DFT results

scalar-relativistic CCSD(T) run on free pair of neutral beryllium and tellurium atoms, lowest electronic state found, head-on collision, by centre-of-mass energy (remark: not checked against measurements) finished: distance of closest approach (at 1 eV) = 1.627 Å, distance of closest approach (at 3 eV) = 1.537 Å, distance of closest approach (at 10 eV) = 1.352 Å, distance of closest approach (at 30 eV) = 1.102 Å, distance of closest approach (at 100 eV) = 0.811 Å, distance of closest approach (at 300 eV) = 0.589 Å
scalar-relativistic ωB97M-V run on free pair of neutral sulfur and vanadium atoms, lowest electronic state found, head-on collision, by centre-of-mass energy (remark: not checked against measurements) finished: distance of closest approach (at 1000 eV) = 0.4602 Å, distance of closest approach (at 3000 eV) = 0.3018 Å
scalar-relativistic CCSD(T) run on free pair of neutral technetium and silver atoms, lowest electronic state found, head-on collision, by centre-of-mass energy (remark: not checked against measurements) finished: distance of closest approach (at 1 eV) = 2.078 Å, distance of closest approach (at 3 eV) = 1.937 Å, distance of closest approach (at 100 eV) = 1.160 Å, distance of closest approach (at 300 eV) = 0.923 Å, distance of closest approach (at 1000 eV) = 0.695 Å
scalar-relativistic ωB97M-V run on free pair of neutral gallium and platinum atoms, lowest electronic state found, head-on collision, by centre-of-mass energy (remark: not checked against measurements) finished: distance of closest approach (at 300 eV) = 0.898 Å, distance of closest approach (at 1000 eV) = 0.668 Å, distance of closest approach (at 3000 eV) = 0.4944 Å
scalar-relativistic MP2 run on free pair of neutral scandium and krypton atoms, lowest electronic state found, head-on collision, by centre-of-mass energy (remark: not checked against measurements) finished: distance of closest approach (at 1000 eV) = 0.549 Å
scalar-relativistic r²SCAN run on free pair of neutral tantalum and rhenium atoms, lowest electronic state found, head-on collision, by centre-of-mass energy (remark: not checked against measurements) finished: distance of closest approach (at 300 eV) = 0.975 Å, distance of closest approach (at 1000 eV) = 0.756 Å, distance of closest approach (at 3000 eV) = 0.577 Å
scalar-relativistic ωB97M-V run on an isolated pair of neutral Se and Hg atoms, lowest electronic state found, head-on collision, by centre-of-mass energy (remark: not checked against measurements) finished: distance of closest approach (at 1 eV) = 2.027 Å, distance of closest approach (at 3 eV) = 1.885 Å, distance of closest approach (at 10 eV) = 1.673 Å, distance of closest approach (at 30 eV) = 1.443 Å, distance of closest approach (at 100 eV) = 1.176 Å, distance of closest approach (at 300 eV) = 0.941 Å
scalar-relativistic ωB97M-V run on free pair of neutral calcium and barium atoms, lowest electronic state found, head-on collision, by centre-of-mass energy (remark: not checked against measurements) finished: distance of closest approach (at 1 eV) = 3.236 Å, distance of closest approach (at 3 eV) = 2.360 Å, distance of closest approach (at 10 eV) = 1.904 Å, distance of closest approach (at 30 eV) = 1.545 Å, distance of closest approach (at 100 eV) = 1.174 Å, distance of closest approach (at 300 eV) = 0.879 Å
scalar-relativistic Hartree-Fock run on free pair of neutral sodium and calcium atoms, lowest electronic state found, head-on collision, by centre-of-mass energy (remark: not checked against measurements) finished: distance of closest approach (at 1 eV) = 2.666 Å, distance of closest approach (at 3 eV) = 2.117 Å, distance of closest approach (at 10 eV) = 1.567 Å, distance of closest approach (at 30 eV) = 1.226 Å, distance of closest approach (at 100 eV) = 0.872 Å, distance of closest approach (at 300 eV) = 0.612 Å
scalar-relativistic CCSD(T) run on an isolated pair of neutral Cs and Hf atoms, lowest electronic state found, head-on collision, by centre-of-mass energy (remark: not checked against measurements; lacks spin-orbit coupling, which matters here) finished: distance of closest approach (at 1 eV) = 2.545 Å, distance of closest approach (at 10 eV) = 1.930 Å, distance of closest approach (at 30 eV) = 1.624 Å, distance of closest approach (at 100 eV) = 1.293 Å
scalar-relativistic LDA run on free pair of neutral carbon and phosphorus atoms, lowest electronic state found, head-on collision, by centre-of-mass energy (remark: not checked against measurements) finished: distance of closest approach (at 1000 eV) = 0.2953 Å, distance of closest approach (at 3000 eV) = 0.1665 Å
scalar-relativistic PBE0 run on free pair of neutral beryllium and antimony atoms, lowest electronic state found, head-on collision, by centre-of-mass energy (remark: not checked against measurements) finished: distance of closest approach (at 1 eV) = 1.756 Å, distance of closest approach (at 3 eV) = 1.626 Å, distance of closest approach (at 10 eV) = 1.389 Å, distance of closest approach (at 30 eV) = 1.100 Å, distance of closest approach (at 100 eV) = 0.809 Å, distance of closest approach (at 300 eV) = 0.587 Å